Relaxed structures from a DFT study of these cases:
- solid Zr(CH2tBu)(C5H5)2(Me) (CH2tBu has SMILES CC(C)(C)[CH2-]); molecular crystal
- gaseous Zr(CH2tBu)(C5H5)2(Me) (CH2tBu has SMILES CC(C)(C)[CH2-])

They can include metastable forms, forms that only their symmetry keeps from distorting, and reference structures, such as a clean host or a free molecule. Many lattices were held, and may come from another functional.

The crystal (ZrC16H24), relaxed in rev-vdW-DF2 with the lattice free:
{"group": "Pbca", "cell": {"a": 7.989, "b": 16.462, "c": 21.743}, "sites": [["C", "8c", 0.0062, 0.0445, 0.1639], ["C", "8c", 0.023, 0.1528, 0.3937], ["C", "8c", 0.0394, 0.0987, 0.3431], ["C", "8c", 0.0474, 0.1035, 0.8627], ["C", "8c", 0.0483, 0.7149, 0.89], ["C", "8c", 0.0501, 0.696, 0.4715], ["C", "8c", 0.0859, 0.5377, 0.647], ["C", "8c", 0.0915, 0.1144, 0.4465], ["C", "8c", 0.0932, 0.1789, 0.0651], ["C", "8c", 0.0935, 0.2336, 0.1155], ["C", "8c", 0.1203, 0.0275, 0.3645], ["C", "8c", 0.1375, 0.738, 0.9436], ["C", "8c", 0.1534, 0.0373, 0.4283], ["C", "8c", 0.1906, 0.5298, 0.5881], ["C", "8c", 0.2012, 0.5662, 0.6997], ["C", "8c", 0.2091, 0.7065, 0.2801], ["H", "8c", 0.0017, 0.6103, 0.2038], ["H", "8c", 0.013, 0.6625, 0.628], ["H", "8c", 0.033, 0.7131, 0.1075], ["H", "8c", 0.0742, 0.535, 0.2946], ["H", "8c", 0.0836, 0.667, 0.858], ["H", "8c", 0.0864, 0.6647, 0.5135], ["H", "8c", 0.0918, 0.7337, 0.2627], ["H", "8c", 0.0958, 0.1401, 0.4926], ["H", "8c", 0.1087, 0.0857, 0.179], ["H", "8c", 0.1101, 0.5136, 0.5486], ["H", "8c", 0.1253, 0.1112, 0.8212], ["H", "8c", 0.1275, 0.5756, 0.742], ["H", "8c", 0.13, 0.0892, 0.9018], ["H", "8c", 0.1523, 0.5251, 0.8367], ["H", "8c", 0.1828, 0.2339, 0.1534], ["H", "8c", 0.1858, 0.1318, 0.0566], ["H", "8c", 0.1954, 0.245, 0.782], ["H", "8c", 0.201, 0.0207, 0.7092], ["H", "8c", 0.2116, 0.517, 0.093], ["H", "8c", 0.2135, 0.5067, 0.9585], ["H", "8c", 0.2368, 0.1243, 0.6884], ["H", "8c", 0.2453, 0.0877, 0.5777], ["H", "8c", 0.2468, 0.1611, 0.2462], ["H", "8c", 0.2471, 0.211, 0.9605], ["Zr", "8c", 0.1673, 0.6426, 0.3728]]}

A free molecule (16 C, 24 H and 1 Zr atoms), relaxed in rev-vdW-DF2:
41
pbc="F F F"
H -1.645 3.45 -1.06
H -3.117 3.423 -0.05
H -2.965 2.318 -1.444
H -0.523 1.719 2.092
H -1.719 3.045 2.028
H -0.252 3.128 1.029
H -3.607 1.505 1.424
H -3.433 0.329 0.099
H -2.494 0.131 1.604
H 1.26 -0.49 -3.141
H -0.144 -1.568 -2.914
H 1.505 -2.213 -2.769
H -0.172 1.558 -1.169
H -1.386 0.276 -1.279
H 1.682 2.142 0.71
H 2.459 1.551 -1.803
H 2.342 0.067 2.297
H 3.646 -0.866 -1.767
H 3.576 -1.793 0.763
H -0.924 -1.199 2.352
H -2.246 -1.803 0.073
H 1.45 -2.463 2.295
H -0.671 -3.428 -1.395
H 1.627 -3.811 -0.04
C -2.411 2.793 -0.618
C -1.019 2.443 1.425
C -2.883 0.869 0.888
C -1.76 1.726 0.286
C 0.872 -1.336 -2.547
C -0.785 0.869 -0.546
C 2.189 1.235 0.394
C 2.609 0.929 -0.923
C 2.529 0.138 1.228
C 3.229 -0.348 -0.907
C 3.183 -0.838 0.421
C -0.562 -1.837 1.549
C -1.258 -2.159 0.351
C 0.689 -2.502 1.519
C -0.43 -3.01 -0.421
C 0.781 -3.212 0.293
Zr 0.779 -0.769 -0.329

A free molecule (16 C, 24 H and 1 Zr atoms), relaxed in rev-vdW-DF2:
41
pbc="F F F"
H 0.044 -0.343 -3.159
H 0.136 -2.118 -3.243
H 1.028 -1.247 -1.974
H -3.297 -1.582 -1.882
H -2.342 -2.373 -3.167
H -2.508 -0.595 -3.138
H -0.956 -3.553 -1.447
H -0.103 -2.654 -0.168
H -1.882 -2.786 -0.133
H 2.42 -1.297 -0.072
H 1.482 -2.008 1.275
H 2.781 -0.845 1.606
H -2.16 -0.361 -0.048
H -1.576 0.721 -1.296
H 2.54 0.606 -1.739
H 3.514 1.525 0.596
H 0.209 1.864 -2.231
H 1.789 3.362 1.555
H -0.281 3.547 -0.178
H 0.825 -1.047 3.451
H 1.399 1.582 3.584
H -1.597 -1.316 2.293
H -0.708 2.946 2.568
H -2.546 1.153 1.763
C 0.089 -1.261 -2.55
C -2.392 -1.49 -2.505
C -1.008 -2.665 -0.795
C -1.132 -1.377 -1.625
C 1.958 -1.082 0.908
C -1.279 -0.154 -0.682
C 2.075 1.36 -1.11
C 2.59 1.846 0.121
C 0.847 2.015 -1.365
C 1.678 2.802 0.629
C 0.586 2.896 -0.281
C 0.181 -0.238 3.119
C 0.485 1.147 3.184
C -1.096 -0.378 2.521
C -0.624 1.864 2.651
C -1.596 0.922 2.24
Zr 0.43 0.611 0.728

A free molecule (16 C, 24 H and 1 Zr atoms), relaxed in rev-vdW-DF2:
41
pbc="F F F"
H 2.023 -3.338 0.652
H 3.126 -2.797 1.947
H 3.363 -2.228 0.271
H -0.044 -0.85 2.578
H 1.159 -1.95 3.31
H 0.066 -2.549 2.045
H 3.101 -0.465 2.741
H 3.29 0.194 1.098
H 1.946 0.741 2.135
H -0.212 -0.576 -3.374
H 0.972 0.726 -3.086
H -0.673 1.123 -3.627
H 0.635 -1.787 -0.524
H 1.74 -0.417 -0.694
H -2.927 0.143 1.439
H -1.662 -2.141 0.773
H -3.742 1.338 -0.851
H -1.648 -2.336 -1.916
H -2.948 -0.201 -2.917
H 0.105 1.887 2.022
H 1.994 2.089 0.099
H -2.238 2.689 0.973
H 0.804 3.003 -2.141
H -1.818 3.343 -1.615
C 2.603 -2.48 1.028
C 0.655 -1.676 2.368
C 2.549 -0.131 1.847
C 1.68 -1.273 1.297
C -0.091 0.446 -2.978
C 0.974 -0.86 -0.011
C -2.763 -0.226 0.428
C -2.105 -1.434 0.079
C -3.197 0.4 -0.777
C -2.109 -1.541 -1.333
C -2.789 -0.413 -1.863
C -0.05 2.23 1.002
C 0.942 2.34 -0.01
C -1.285 2.65 0.449
C 0.317 2.818 -1.188
C -1.064 2.996 -0.91
Zr -0.679 0.512 -0.765
